Calculated properties

According to PW91, PbSnPF (Amm2) (remark: doubtful: it includes the strain energy of another functional's geometry) has a formation energy per atom of -0.62 eV atom⁻¹. According to DFT (PBEsol), HfNb₃O₈ (Immm) has a formation energy per atom of -2.84 eV atom⁻¹. At the DFT-LDA level, chalcopyrite CdSnP2 (I-42d) shows a formation energy per atom of -0.07 eV atom⁻¹. As measured, it has a formation enthalpy of -89.8 kJ/mol, or -0.233 eV/atom. According to DFT (PBEsol), ZrVN₂ (Imm2) has a formation energy per atom of -1.33 eV atom⁻¹. At the PET-OMat-S (machine-learned potential) level, Mo₂Ti₂Si₃Ge (Pm) shows a formation energy per atom of -0.33 eV atom⁻¹. At the DFT-LDA level, CoPt₂NiSi₄ (Pm) (remark: doubtful: it includes the strain energy of another functional's geometry) shows a formation energy per atom of -0.69 eV atom⁻¹. At the r²SCAN+rVV10 level, SrHf₃O₆ (P4/mmm) shows a formation energy per atom of -2.92 eV atom⁻¹. At the PET-MAD-S 1.6 (machine-learned potential) level, ZrPN₃ (Amm2) shows a formation energy per atom of -1.02 eV atom⁻¹. At the DFT (PBEsol) level, Au₃In₄Sn₂ (P3̄m1) (33% unlike-species pairs, P3̄m1 ordering) shows a formation energy per atom of -0.22 eV atom⁻¹. At the revPBE level, CrFeO₃ (R32) shows a formation energy per atom of -1.56 eV atom⁻¹. According to DFT-LDA, In2TeS (Fmmm) (remark: doubtful: it includes the strain energy of another functional's geometry) has a formation energy per atom of -0.38 eV atom⁻¹. According to DFT (PBEsol), CsCuS2 (Cmcm) has a formation energy per atom of -0.59 eV atom⁻¹.